formula & case & method & remark & binding energy (positive if bound) relative to 2 separate atoms of interstitial F 7.0 Å into the amorphous InGaZn4O7 (Fermi level at the CBM of amorphous InGaZn4O7) [eV] \\
\hline
missing O atom with 2 F atoms added, near the boundary of amorphous Al2O3 on amorphous InGaZn4O7 & 0.2 Å into the amorphous InGaZn4O7 from interface 2 & HSE06 hybrid DFT & one site in one model; not checked against measurements & 1.52 \\